Simulation summary

Ru diffusion along the Σ5 (001) twist grain boundary in fcc Ir | r²SCAN (remark: this method missed its lab check) | Ru–V pair migration energy along [310] (Ir sites): 1.61 eV | Ru–V pair migration energy along [1̄30] (Ir sites): 1.63 eV | diffusion barrier of the Ru interstitial or interstitialcy along [310]: 1.07 eV | diffusion barrier of the Ru interstitial or interstitialcy along [1̄30]: 1.07 eV